First-principles data

DFT (LDA) run on ScSbGe2Se5 (space group P3m1) finished: hole mass (harmonic mean over directions) = 0.620 m_e, shear modulus (Hill average) = 33.57 GPa, Young's modulus (Hill average) = 83.23 GPa, highest zone-centre vibration of the computed cell = 271.7 cm⁻¹, Poisson's ratio (Hill average) = 0.240
PBE+D3(BJ) run on ZrTiSeS5 (space group #6) finished: hole mass (harmonic mean over directions) = 0.620 m_e
DFT (LDA) run on W2Se3Te (space group #12) finished: hole mass (harmonic mean over directions) = 1.024 m_e
vdW-DF2 run on titanium orthosilicate (space group #109) finished: hole mass (harmonic mean over directions) = 1.615 m_e